Computed values

crystal	system	functional	remark	triplet energy relative to the singlet [eV]
a free-standing (011) film of 6 cation layers cut from monoclinic (P21/c) Hf0.5Zr0.5O2	Hf and Zr in alternate planes, bare	r²SCAN+rVV10	not checked against measurements; rough	4.5
vacuum-separated HfO₂ (010) slab containing 8 cation planes and constructed from the antipolar orthorhombic structure (space group Pbca)	Miller indices referred to a 10.0 × 5.2 × 5.0 Å cell, clean surface	r²SCAN+rVV10	not checked against measurements; rough	4.5